compound, space group, system, method, net magnetization [μ_B/atom]
β-copper(II) diphosphate (110) surface, C2/m, 5.2 Å thick film, DFT-PBE, 0.18